{"formula": "Co2PtPd", "sg": "P4/mmm", "case": "spins alternating (100) planes", "xc": "LDA (VWN)", "magnetic moment per atom [Bohr magnetons per atom]": 0.0}
{"formula": "Al2Ge2O7", "sg": "C2/c", "xc": "mBJ", "electron band mass [m_0]": 0.48}
{"formula": "orthorhombic AgAuIn4", "sg": "Amm2, No. 38", "xc": "r2SCAN+SOC", "remark": "doubtful: it includes the strain energy of another functional's geometry", "energy relative to the P-6m2 ordering [meV atom⁻¹]": -8.830}
{"formula": "RuNi3Ti3Al", "sg": "R3m", "xc": "r2SCAN meta-GGA", "average volume per atom [Å³ per atom]": 14}
{"formula": "tetragonal HfGeSi2O8", "sg": "I-4m2, No. 119", "xc": "SevenNet-l3i5+D3(BJ) (machine-learned potential)", "average volume per atom [Å³ per atom]": 10}
{"formula": "monoclinic HfSnPt2S8", "sg": "P2/m, No. 10", "case": "+2% biaxial strain in the (001) plane", "xc": "rVV10", "average volume per atom [Å³ per atom]": 21}
{"formula": "monoclinic InAl2GaAs2Bi2", "sg": "Cm, No. 8", "xc": "DFT-LDA", "remark": "doubtful: it includes the strain energy of another functional's geometry", "ΔH_f [eV/atom]": -0.1}
{"formula": "cubic TiMnFePt", "sg": "F-43m, No. 216", "case": "+0.75% biaxial strain in the (001) plane", "xc": "rVV10", "average volume per atom [Å³ per atom]": 14}
{"formula": "monoclinic MgBeSnPbAs4", "sg": "C2, No. 5", "xc": "evGW0@r2SCAN", "remark": "doubtful", "calculated energy gap [eV]": 0.4}
{"formula": "tetragonal CrPd3", "sg": "I4/mmm, No. 139", "case": "-0.8% biaxial strain in the (001) plane", "xc": "rMS-RPBEl", "mean density of states in a window of roughly ±0.2 eV centred on E_F [states/eV per atom]": 1.159, "spin polarization near the Fermi level [%]": 62.71, "largest local magnetic moment (spin contribution) [μ_B]": 3.275, "energy relative to the unstrained structure [meV atom⁻¹]": 1.046, "average in-plane stress (tensile positive) [GPa]": -1.323}
{"formula": "tetragonal VNi", "sg": "P4/mmm, No. 123", "case": "-1% uniaxial strain along [001]", "xc": "PBEsol+DMFT", "calculated energy gap [eV]": 0.0}
{"formula": "rhombohedral Ca2CoPt3", "sg": "R-3m, No. 166", "xc": "r2SCAN meta-GGA", "remark": "not the ground state", "crystal density [g/cc]": 11.14, "mean NN distance [Å]": 2.743, "lattice parameter along the a axis [Å]": 5.490, "c [Å]": 12.41, "average distance from the Co site to its 6 nearest neighbors [Å]": 2.605}
{"formula": "TaRu4Au", "sg": "F-43m", "case": "on the lattice of TaFe4Au", "xc": "HSE06 hybrid DFT", "ν (Hill average)": 0.391, "polycrystalline longitudinal sound velocity [km/s]": 5.743, "v_t (polycrystal) [km/s]": 2.431, "elastic-constant Debye temperature T_D [K]": 339.8}
{"formula": "Mg4Au3In", "sg": "P4/mmm", "xc": "SCAN+rVV10", "remark": "doubtful: it includes the strain energy of another functional's geometry", "ΔH_f [eV/atom]": -0.6}
{"formula": "hexagonal manganese diboride (MnB2)", "sg": "P6/mmm, No. 191", "xc": "GGA-PBEsol", "remark": "not the ground state", "magnetic moment per atom [Bohr magnetons per atom]": 0.6, "observed": "saturation moment per atom 0.19 μB (per Mn atom, corrected for Mn3B4 impurity)"}
{"formula": "Hf3RhFe2Al3", "sg": "P-62m", "xc": "r2SCAN meta-GGA", "crystal density [g/cc]": 9.733, "mean NN distance [Å]": 2.590, "lattice parameter along the a axis [Å]": 7.043, "c [Å]": 3.301, "average distance from the Fe site to its 9 nearest neighbors [Å]": 2.670}
{"formula": "monoclinic NiVO4", "sg": "P2/c, No. 13", "xc": "GGA-PBEsol", "average volume per atom [Å³ per atom]": 9}
{"formula": "Ba3Ta2CrO9", "sg": "P-3m1", "case": "+2% uniaxial strain along [0001]", "xc": "HSE06 hybrid DFT", "mean density of states in a window of roughly ±0.4 eV centred on E_F [states/eV per atom]": 0.108, "spin polarization near the Fermi level [%]": -89.71, "largest local magnetic moment (spin contribution) [μ_B]": 2.452}
{"formula": "monoclinic Ti4Te5S", "sg": "C2/m, No. 12", "xc": "BEEF-vdW", "mean density of states in a window of roughly ±0.2 eV centred on E_F [states/eV per atom]": 0.478}
{"formula": "KNaSr2Cl6", "sg": "R3", "case": "-0.8% biaxial strain in the (10-10) plane", "xc": "OFR2", "electron band mass [m_0]": 0.45}
{"formula": "CaCu2Ga", "sg": "R-3m", "xc": "OFR2", "mean density of states in a window of roughly ±0.2 eV centred on E_F [states/eV per atom]": 0.409, "avg. Fermi velocity v_F [10⁵ m/s]": 7.398}
{"formula": "monoclinic C12H14N2O2Se4", "sg": "P21/c, No. 14", "xc": "rVV10", "incompressibility [GPa]": 13}
{"formula": "rhombohedral GaAlAs2", "sg": "R3m, No. 160", "xc": "revTPSS", "average volume per atom [Å³ per atom]": 23}
{"formula": "monoclinic C10H10Br6IN2P", "sg": "C2/m, No. 12", "xc": "r2SCAN+D3(BJ)", "crystal density [g/cc]": 2.755, "mean NN distance [Å]": 1.438, "lattice parameter along the a axis [Å]": 13.79, "unit cell dimension b [Å]": 7.049, "c [Å]": 9.931, "cell angle beta (conventional cell) [deg]": 96.67}